Calculated properties

Task: estimate the SG4 result for monoclinic sodium germyl (NaGeH3) in P21/m, No. 11.
Answer: highest phonon frequency at q = 0 for the cell used in the calculation 1721 1/cm

Q: What does DFT (r2SCAN) give for orthorhombic Mn2GaSi in Immm, No. 71 (remark: doubtful)?
A: The highest phonon frequency at q = 0 for the cell used in the calculation is 309.1 1/cm.

Task: estimate the DFT (PBEsol) result for orthorhombic ordered Ba2Sb0.25P0.75 in Amm2, No. 38.
Answer: highest phonon frequency at q = 0 for the cell used in the calculation 201.7 1/cm

Q: What does r2SCAN+D3(BJ) give for monoclinic ordered CdBr0.75Cl1.25 in Pm, No. 6?
A: The highest phonon frequency at q = 0 for the cell used in the calculation is 229.5 1/cm and the excess enthalpy over a mechanical mixture of R-3m CdBr2 and R-3m CdCl2 is 3.085 meV/atom.